Relaxed structures from a DFT study of interstitial Mg at the perfect basal screw dislocation in AlN (P63mc)

They can include metastable forms and reference structures, such as a clean host or a free molecule. Learned potentials proposed many of the starting structures, and made any amorphous part.

The defect in the perfect supercell (Al288MgN288), relaxed in r2SCAN:
577
Lattice="16.144 -14.9349 0 16.144 14.9349 0 0 0 12.4276" pbc="T T T"
N 14.342 -10.537 0.004
Al 19.728 -7.478 -0.001
N 19.73 -5.576 -0.001
N 28.696 -3.097 0
N 8.973 -0.602 -0.001
N 25.109 -0.608 -0.001
N 30.497 -0.604 0.007
Al 7.164 -0.022 0.005
Al 3.616 2.539 0.002
N 14.343 9.336 0.001
N 17.808 -12.618 0.111
Al 2.043 0.956 1.251
Al 20.629 -4.987 1.55
N 9.864 -3.091 1.549
Al 11.653 -2.495 1.55
Al 4.364 -0.009 1.464
N 15.246 1.886 1.55
Al 17.039 2.471 1.55
N 17.04 4.37 1.549
Al 20.628 4.953 1.55
N 20.63 6.854 1.549
Al 17.043 7.45 1.548
N 17.047 9.362 1.544
Al 15.239 9.925 1.55
N 15.183 -13.014 1.571
Al 16.802 -12.12 1.609
N 11.655 -10.558 1.554
N 16.971 -10.33 1.611
Al 20.643 -9.955 1.555
Al 15.163 -9.854 1.564
N 9.864 -8.075 1.552
N 20.628 -8.054 1.56
N 15.207 -7.991 1.554
Al 11.652 -7.472 1.552
Al 17.033 -7.472 1.551
Al 22.425 -7.478 1.552
N 6.303 -5.626 1.551
N 11.658 -5.575 1.552
N 17.036 -5.57 1.552
N 22.422 -5.577 1.552
Al 9.863 -4.989 1.55
Al 15.242 -4.984 1.552
Al 26.008 -4.994 1.552
N 4.529 -3.209 1.605
N 15.244 -3.085 1.551
N 20.627 -3.089 1.551
N 26.007 -3.095 1.552
Al 6.275 -2.476 1.554
Al 17.038 -2.501 1.551
Al 22.42 -2.505 1.552
Al 27.799 -2.507 1.552
N 6.271 -0.581 1.573
N 11.659 -0.597 1.551
N 17.039 -0.602 1.551
N 22.42 -0.606 1.552
N 27.799 -0.606 1.553
Al 9.862 -0.012 1.551
Al 15.246 -0.013 1.55
Al 20.626 -0.019 1.551
Al 26.005 -0.02 1.552
Al 31.369 -0.002 1.57
N 9.868 1.891 1.551
N 20.626 1.88 1.551
N 26.002 1.879 1.553
N 4.548 1.986 1.569
Al 6.325 2.502 1.56
Al 11.659 2.475 1.55
Al 22.419 2.465 1.552
Al 27.789 2.476 1.553
N 6.301 4.409 1.554
N 11.659 4.375 1.551
N 22.421 4.364 1.552
Al 9.866 4.964 1.55
Al 15.248 4.96 1.551
Al 26.003 4.962 1.552
N 9.864 6.865 1.551
N 15.25 6.862 1.551
Al 11.657 7.45 1.551
Al 22.437 7.423 1.55
N 11.657 9.35 1.552
Al 20.656 9.863 1.577
N 15.236 11.826 1.552
Al 17.017 12.392 1.592
N 0.857 -0.614 1.651
N 17.899 -13.074 2.993
Al 14.296 -12.446 3.131
N 14.328 -10.542 3.114
N 19.711 -10.532 3.112
Al 12.532 -9.959 3.114
Al 17.942 -9.882 3.146
N 12.547 -8.062 3.109
N 23.321 -8.06 3.111
N 17.942 -8.009 3.126
Al 8.968 -7.485 3.106
Al 19.74 -7.453 3.11
Al 14.33 -7.443 3.121
N 8.974 -5.587 3.105
N 14.342 -5.555 3.114
N 19.734 -5.561 3.107
N 25.112 -5.58 3.105
Al 7.18 -4.997 3.101
Al 12.547 -4.978 3.106
Al 17.935 -4.986 3.105
Al 23.318 -4.992 3.106
N 7.183 -3.099 3.103
N 12.553 -3.083 3.103
N 17.935 -3.087 3.105
N 23.316 -3.093 3.106
N 28.695 -3.097 3.107
Al 3.629 -2.57 3.119
Al 8.968 -2.498 3.103
Al 14.347 -2.497 3.103
Al 19.729 -2.504 3.104
Al 25.11 -2.508 3.106
N 8.974 -0.6 3.107
N 14.35 -0.598 3.103
N 19.73 -0.605 3.104
N 25.11 -0.608 3.106
N 30.473 -0.603 3.119
Al 7.171 -0.008 3.099
Al 12.556 -0.011 3.103
Al 17.936 -0.016 3.103
Al 23.316 -0.02 3.105
Al 28.68 -0.018 3.113
N 7.195 1.897 3.119
N 12.557 1.889 3.104
N 17.936 1.883 3.103
N 23.316 1.878 3.105
N 28.67 1.883 3.115
Al 3.624 2.511 3.102
Al 8.98 2.479 3.11
Al 14.35 2.474 3.103
Al 19.73 2.468 3.103
Al 25.108 2.467 3.107
N 8.975 4.381 3.108
N 14.35 4.374 3.103
N 19.73 4.368 3.103
N 25.113 4.365 3.106
Al 23.319 4.949 3.107
Al 7.184 4.977 3.11
Al 12.555 4.961 3.104
Al 17.935 4.954 3.103
N 23.325 6.843 3.108
N 12.555 6.861 3.104
N 17.933 6.854 3.102
Al 14.348 7.444 3.104
Al 19.731 7.424 3.111
Al 8.97 7.456 3.106
N 14.347 9.343 3.104
N 19.729 9.315 3.12
Al 12.553 9.937 3.105
Al 17.944 9.919 3.112
N 17.942 11.83 3.125
Al 14.34 12.428 3.109
N 3.625 -0.691 3.176
Al 1.827 -0.224 3.263
Al 17.03 -12.472 4.645
N 15.24 -13.054 4.655
N 11.651 -10.562 4.665
N 17.038 -10.569 4.652
Al 15.241 -9.959 4.662
Al 20.629 -9.957 4.665
N 9.864 -8.076 4.659
N 15.245 -8.06 4.658
N 20.628 -8.06 4.663
Al 11.652 -7.476 4.663
Al 22.423 -7.475 4.662
Al 17.034 -7.449 4.671
N 6.289 -5.603 4.656
N 11.658 -5.578 4.66
N 17.034 -5.559 4.665
N 22.42 -5.577 4.66
Al 9.864 -4.99 4.657
Al 15.242 -4.973 4.664
Al 20.628 -4.984 4.662
Al 26.007 -4.996 4.659
N 4.505 -3.136 4.679
N 9.87 -3.092 4.656
N 15.245 -3.079 4.659
N 20.626 -3.087 4.66
N 26.005 -3.097 4.66
Al 6.291 -2.514 4.659
Al 11.659 -2.497 4.657
Al 17.04 -2.498 4.658
Al 22.42 -2.505 4.659
Al 27.797 -2.509 4.661
N 0.863 -0.65 4.741
N 6.298 -0.61 4.667
N 11.664 -0.599 4.657
N 17.041 -0.6 4.657
N 22.419 -0.607 4.658
N 27.792 -0.609 4.666
Al 4.513 -0.033 4.672
Al 9.869 -0.012 4.655
Al 15.247 -0.013 4.656
Al 20.626 -0.019 4.657
Al 26 -0.021 4.662
Al 31.368 -0.025 4.674
N 4.475 1.88 4.657
N 9.873 1.889 4.662
N 15.247 1.886 4.656
N 20.626 1.879 4.657
N 25.999 1.878 4.663
Al 6.281 2.477 4.656
Al 11.662 2.476 4.659
Al 17.039 2.469 4.656
Al 22.42 2.464 4.659
Al 27.785 2.474 4.67
N 6.273 4.38 4.657
N 11.661 4.376 4.658
N 17.039 4.368 4.656
N 22.422 4.361 4.659
Al 20.63 4.947 4.659
Al 9.868 4.965 4.66
Al 15.246 4.958 4.657
Al 26.002 4.961 4.662
N 20.634 6.842 4.659
N 9.865 6.865 4.66
N 15.245 6.857 4.658
Al 11.658 7.45 4.658
Al 17.039 7.439 4.658
Al 22.428 7.436 4.657
N 11.657 9.35 4.658
N 17.036 9.341 4.658
Al 15.239 9.925 4.659
Al 20.64 9.909 4.668
N 15.234 11.826 4.661
Al 17.028 12.377 4.694
N 17.935 -13.058 6.194
Al 14.347 -12.463 6.22
N 14.349 -10.562 6.212
N 19.728 -10.561 6.213
Al 12.553 -9.97 6.214
Al 17.935 -9.972 6.214
N 12.556 -8.071 6.212
N 17.932 -8.07 6.211
N 23.317 -8.07 6.213
Al 8.968 -7.487 6.212
Al 14.347 -7.475 6.215
Al 19.727 -7.475 6.214
N 8.974 -5.589 6.211
N 14.349 -5.577 6.213
N 19.727 -5.576 6.213
N 25.109 -5.583 6.212
Al 7.181 -5.002 6.21
Al 12.555 -4.987 6.212
Al 17.936 -4.979 6.216
Al 23.317 -4.993 6.213
N 7.188 -3.104 6.209
N 12.559 -3.089 6.209
N 17.937 -3.083 6.213
N 23.315 -3.094 6.213
N 28.693 -3.099 6.214
Al 3.599 -2.523 6.211
Al 8.976 -2.504 6.21
Al 14.349 -2.495 6.212
Al 19.73 -2.499 6.213
Al 25.108 -2.508 6.213
N 3.594 -0.617 6.219
N 8.98 -0.603 6.21
N 14.354 -0.598 6.21
N 19.73 -0.602 6.212
N 25.105 -0.61 6.214
N 30.479 -0.611 6.222
Al 1.805 -0.027 6.245
Al 7.188 -0.016 6.209
Al 12.561 -0.011 6.208
Al 17.936 -0.016 6.211
Al 23.314 -0.021 6.213
Al 28.689 -0.019 6.219
N 7.173 1.888 6.212
N 12.559 1.888 6.211
N 17.935 1.882 6.21
N 23.315 1.876 6.213
N 28.697 1.882 6.214
Al 3.589 2.471 6.215
Al 8.968 2.476 6.211
Al 14.351 2.472 6.21
Al 19.729 2.463 6.21
Al 25.105 2.468 6.215
N 8.966 4.377 6.211
N 14.349 4.371 6.21
N 19.73 4.36 6.209
N 25.11 4.366 6.214
Al 17.937 4.949 6.209
Al 7.172 4.965 6.212
Al 12.556 4.961 6.211
Al 23.318 4.952 6.212
N 17.938 6.847 6.208
N 23.322 6.849 6.211
N 12.554 6.86 6.211
Al 14.347 7.444 6.212
Al 19.735 7.428 6.211
Al 8.967 7.452 6.212
N 14.344 9.344 6.212
N 19.734 9.322 6.212
Al 12.551 9.935 6.213
Al 17.944 9.912 6.216
N 17.947 11.81 6.219
Al 14.341 12.423 6.218
N 15.247 -13.056 7.769
Al 17.04 -12.466 7.771
N 11.657 -10.563 7.765
N 17.039 -10.565 7.761
Al 15.244 -9.97 7.768
Al 20.624 -9.971 7.769
N 9.867 -8.078 7.763
N 15.245 -8.069 7.766
N 20.624 -8.069 7.765
Al 11.657 -7.481 7.764
Al 17.037 -7.472 7.765
Al 22.419 -7.482 7.766
N 6.285 -5.601 7.762
N 11.662 -5.583 7.763
N 17.037 -5.574 7.764
N 22.419 -5.582 7.766
Al 9.869 -4.994 7.762
Al 15.244 -4.983 7.764
Al 20.626 -4.988 7.766
Al 26.006 -4.997 7.765
N 4.498 -3.117 7.75
N 9.877 -3.096 7.759
N 15.246 -3.086 7.764
N 20.626 -3.09 7.765
N 26.002 -3.098 7.765
Al 6.29 -2.515 7.761
Al 11.664 -2.5 7.762
Al 17.039 -2.498 7.766
Al 22.419 -2.505 7.766
Al 27.793 -2.508 7.766
N 0.896 -0.615 7.757
N 6.291 -0.61 7.756
N 11.673 -0.601 7.76
N 17.04 -0.6 7.766
N 22.419 -0.607 7.766
N 27.79 -0.609 7.767
Al 4.495 -0.029 7.769
Al 9.884 -0.011 7.756
Al 15.246 -0.012 7.765
Al 20.625 -0.019 7.766
Al 26.001 -0.02 7.766
Al 31.388 -0.028 7.776
N 4.477 1.878 7.772
N 9.869 1.89 7.762
N 15.246 1.886 7.765
N 20.625 1.88 7.766
N 26.005 1.88 7.765
Al 6.275 2.475 7.765
Al 11.661 2.476 7.763
Al 17.04 2.468 7.764
Al 22.42 2.462 7.765
Al 27.797 2.472 7.767
N 6.273 4.376 7.764
N 11.659 4.375 7.763
N 17.039 4.366 7.763
N 22.423 4.358 7.764
Al 20.631 4.941 7.761
Al 9.864 4.963 7.764
Al 15.245 4.953 7.763
Al 26.007 4.959 7.765
N 15.242 6.849 7.762
N 20.635 6.834 7.758
N 9.863 6.863 7.764
Al 11.656 7.447 7.764
Al 17.036 7.429 7.76
Al 22.426 7.436 7.763
N 11.654 9.347 7.764
N 17.032 9.322 7.757
Al 15.245 9.928 7.764
Al 20.637 9.919 7.757
N 15.247 11.832 7.767
Al 17.046 12.418 7.758
N 17.926 -13.053 9.346
Al 14.343 -12.464 9.321
N 14.341 -10.56 9.319
N 19.727 -10.561 9.323
Al 12.55 -9.969 9.317
Al 17.935 -9.952 9.309
N 12.553 -8.07 9.318
N 17.937 -8.055 9.312
N 23.317 -8.071 9.318
Al 8.97 -7.489 9.315
Al 14.343 -7.469 9.315
Al 19.73 -7.469 9.316
N 8.978 -5.592 9.314
N 14.347 -5.573 9.315
N 19.729 -5.572 9.317
N 25.11 -5.584 9.319
Al 7.186 -5.005 9.314
Al 12.553 -4.986 9.317
Al 17.934 -4.987 9.319
Al 23.317 -4.992 9.318
N 7.198 -3.109 9.304
N 12.556 -3.088 9.318
N 17.935 -3.088 9.318
N 23.316 -3.094 9.319
N 28.687 -3.102 9.316
Al 3.604 -2.545 9.307
Al 8.98 -2.503 9.31
Al 14.348 -2.497 9.318
Al 19.729 -2.504 9.319
Al 25.109 -2.508 9.319
N 3.596 -0.634 9.311
N 9.002 -0.604 9.301
N 14.351 -0.599 9.318
N 19.729 -0.605 9.319
N 25.108 -0.609 9.321
N 30.467 -0.61 9.316
Al 1.79 -0.034 9.318
Al 7.218 -0.009 9.289
Al 12.557 -0.012 9.318
Al 17.936 -0.016 9.319
Al 23.316 -0.021 9.32
Al 28.688 -0.017 9.319
N 7.178 1.894 9.311
N 12.557 1.887 9.317
N 17.936 1.883 9.319
N 23.317 1.877 9.319
N 28.692 1.884 9.319
Al 3.582 2.466 9.334
Al 8.972 2.479 9.316
Al 14.349 2.473 9.318
Al 19.73 2.467 9.319
Al 25.109 2.467 9.319
N 8.969 4.378 9.317
N 14.349 4.372 9.319
N 19.73 4.366 9.319
N 25.114 4.364 9.318
Al 17.934 4.949 9.318
Al 23.321 4.947 9.315
Al 7.174 4.962 9.318
Al 12.554 4.959 9.318
N 17.931 6.846 9.318
N 23.326 6.841 9.311
N 12.552 6.858 9.318
Al 14.346 7.438 9.313
Al 19.733 7.409 9.305
Al 8.967 7.451 9.318
N 14.342 9.334 9.311
N 19.731 9.291 9.29
Al 12.551 9.934 9.316
Al 17.95 9.893 9.298
N 17.954 11.779 9.281
Al 14.331 12.427 9.313
N 0.818 -0.72 10.724
N 17.015 -10.504 10.843
N 4.547 -3.238 10.774
N 6.371 -0.605 10.817
Al 4.569 -0.067 10.843
Al 20.66 9.845 10.825
Al 16.98 12.34 10.768
N 15.233 -13.051 10.879
Al 17.004 -12.407 10.878
N 11.655 -10.562 10.872
Al 15.23 -9.939 10.866
Al 20.635 -9.946 10.865
N 9.864 -8.077 10.871
N 20.63 -8.051 10.866
N 15.232 -8.045 10.874
Al 11.652 -7.476 10.868
Al 17.037 -7.474 10.871
Al 22.423 -7.473 10.869
N 6.311 -5.632 10.867
N 11.658 -5.578 10.87
N 17.036 -5.573 10.871
N 22.421 -5.575 10.872
Al 9.863 -4.991 10.87
Al 15.244 -4.98 10.868
Al 20.626 -4.99 10.873
Al 26.007 -4.996 10.872
N 9.866 -3.092 10.871
N 15.246 -3.083 10.87
N 20.626 -3.091 10.872
N 26.006 -3.096 10.873
Al 6.294 -2.506 10.853
Al 11.656 -2.497 10.871
Al 17.039 -2.5 10.872
Al 22.419 -2.506 10.873
Al 27.798 -2.509 10.872
N 11.662 -0.599 10.871
N 17.04 -0.601 10.872
N 22.419 -0.607 10.873
N 27.798 -0.609 10.876
Al 9.865 -0.015 10.871
Al 15.246 -0.014 10.872
Al 20.626 -0.019 10.873
Al 26.005 -0.021 10.874
Al 31.402 -0.029 10.865
N 4.474 1.862 10.89
N 9.868 1.887 10.868
N 15.246 1.885 10.872
N 20.626 1.88 10.872
N 26.004 1.878 10.872
Al 6.279 2.468 10.876
Al 11.659 2.473 10.87
Al 17.039 2.469 10.873
Al 22.42 2.465 10.872
Al 27.793 2.473 10.87
N 6.276 4.375 10.871
N 11.659 4.373 10.871
N 17.039 4.369 10.873
N 22.422 4.363 10.87
Al 20.63 4.95 10.872
Al 9.866 4.964 10.871
Al 15.246 4.959 10.871
Al 26.005 4.96 10.871
N 9.865 6.864 10.871
N 15.247 6.861 10.871
N 20.633 6.85 10.871
Al 11.658 7.449 10.871
Al 17.041 7.444 10.871
Al 22.44 7.418 10.87
N 11.657 9.349 10.872
N 17.041 9.353 10.871
Al 15.228 9.906 10.868
N 15.204 11.794 10.866
Mg 2.044 -0.865 12.243
N 4.021 -0.959 12.315
Al 14.319 -12.444 12.415
N 19.749 -10.5 12.421
Al 12.54 -9.96 12.423
Al 17.929 -9.97 12.417
N 12.545 -8.062 12.424
N 17.933 -8.055 12.423
N 23.319 -8.061 12.421
Al 8.969 -7.486 12.425
Al 14.328 -7.44 12.415
N 8.973 -5.587 12.424
N 14.341 -5.553 12.42
N 25.112 -5.581 12.426
Al 7.176 -5.002 12.424
Al 12.547 -4.977 12.424
Al 17.935 -4.989 12.426
Al 23.319 -4.992 12.426
N 7.168 -3.1 12.424
N 12.552 -3.082 12.425
N 17.936 -3.089 12.425
N 23.317 -3.093 12.426
Al 3.786 -2.738 12.394
Al 8.962 -2.5 12.424
Al 14.347 -2.499 12.425
Al 19.729 -2.503 12.425
Al 25.11 -2.507 12.426
N 14.349 -0.6 12.425
N 19.729 -0.604 12.425
Al 12.555 -0.012 12.425
Al 17.936 -0.016 12.425
Al 23.316 -0.02 12.426
Al 28.698 -0.018 12.426
N 7.185 1.89 12.423
N 12.557 1.888 12.424
N 17.936 1.883 12.425
N 23.316 1.879 12.426
N 28.684 1.886 12.426
Al 8.973 2.474 12.421
Al 14.349 2.474 12.425
Al 19.73 2.468 12.425
Al 25.109 2.466 12.425
N 8.972 4.378 12.423
N 14.35 4.375 12.425
N 19.73 4.367 12.425
N 25.115 4.363 12.426
Al 23.322 4.945 12.425
Al 7.181 4.974 12.421
Al 12.554 4.959 12.425
Al 17.937 4.956 12.425
N 23.328 6.836 12.425
N 12.553 6.858 12.425
N 17.938 6.858 12.424
Al 14.345 7.44 12.426
Al 19.732 7.439 12.422
Al 8.969 7.455 12.424
N 19.738 9.35 12.418
Al 12.552 9.937 12.426
Al 17.944 9.95 12.417
N 17.964 11.897 12.405
Al 14.344 12.427 12.424
